Calculated properties

According to r²SCAN+rVV10, Pt3InAs5 (space group R3m, No. 160) has an energy of formation of -0.28 eV per atom.